Calculated properties

Within DFT-r2SCAN, a-InGaZnO<sub>4</sub> with interstitial O (at a site where it rests at charge 0 as a peroxide ion, with O bonded to Ga at 1.99 Å, Zn at 2.06 Å, In at 2.30 Å, and O bonded to Zn at 1.99 Å, Zn at 2.20 Å, Fermi level at the conduction band minimum, against ½O2) (remark: a learned potential made the glass; not checked against measurements, and a related check on crystals missed; one site in one model; the holes would rather be in the valence band) is found to have an E<sub>f</sub> (q = 0) of 0.94 eV. a self-trapped hole center in the peroxide configuration (q = +2) in amorphous In-Ga-Zn oxide (1:4:1 cation ratio) (on atoms within a few Å of an O site at the top of the valence band, originally bonded to Ga at 1.80 Å, In at 2.07 Å, Zn at 2.09 Å, Fermi level at the conduction band minimum, against the perfect film) was studied in DFT-HSE06 (remark: a learned potential made the glass; not checked against measurements, and a related check on crystals missed; one site in one model; includes a lasting rearrangement of the glass), where its E<sub>f</sub> (q = +2) equals 3.84 eV. a-Ga<sub>2</sub>O<sub>3</sub> with interstitial O (at a site where it rests at charge 0 as a peroxide ion, with O bonded to Ga at 1.88 Å, Ga at 2.08 Å, and O bonded to Ga at 1.88 Å, Ga at 2.01 Å, Fermi level at the conduction band minimum, against ½O2) was studied in DFT-r2SCAN (remark: a learned potential made the glass; not checked against measurements, and a related check on crystals missed; a single hole may be bound too weakly; one site in one model; a lower form of another sort isn't counted), where its E<sub>f</sub> (q = -1) equals -0.45 eV. Within r²SCAN+rVV10//rev-vdW-DF2, SiHCl adsorbed on Si-terminated MnP-type RhSi(011) (axes b < a < c) (remark: the same calculation in rev-vdW-DF2 missed its lab check) is found to have a formation energy taking SiH<sub>4</sub>(g), HCl(g) and H<sub>2</sub>(g) as reference states of -2.03 eV.